[RPBE ΔSCF on r²SCAN+rVV10 geometries] pristine platinum (111) substrate, surface Pt atom (bonded to 9 Pt, and to N of the adsorbate; 0.1 Å above the adsorbate-free surface's top heavy atom; one of 2 alike) beside the adsorbed product of the step NH3 → NH2* + H* (NH3 dissociates at a bond to H), 0.94 nm⁻² coverage (remark: the program warned about the relaxation's electronic state; the product may have lower forms): Pt 4f7/2 core-level binding energy (CLBE, Fermi-level reference, aligned to one measured peak) = 71.33 eV, ΔBE(Pt 4f7/2) vs. the substrate peak = 0.26 eV